Calculations on NdPdSn [P6̄2m] with r2SCAN yield a calculated density of 8.87 g cm⁻³, a decomposition energy (negative if stable) of -73 meV/atom and a density of states at the Fermi level of 0.32 per eV per atom.

With r2SCAN, we obtain for Na₂ZnSnS₄ [I4̄2m] a calculated density of 3.50 g cm⁻³, a decomposition energy (negative if stable) of 81 meV/atom and an E_coh of 3.27 eV per atom.

Calculations on Ga₇BN₈ [Cm] with r2SCAN yield a calculated density of 5.98 g cm⁻³, a decomposition energy (negative if stable) of 136 meV/atom and an E_coh of 4.63 eV per atom.

With PBEsol, we obtain for LiB [Pmma] a calculated density of 1.04 g cm⁻³, a decomposition energy (negative if stable) of 252 meV/atom and a density of states at the Fermi level of 0.14 per eV per atom.